Computed values

We ran PET-OMat-S (machine-learned potential) on orthorhombic Sn2IrMg [Cmcm] (uniaxially strained by +3% along [001]) and found that its energy relative to the unstrained cell is 5.803 meV/atom and its uniaxial stress, positive in tension is 2.956 GPa.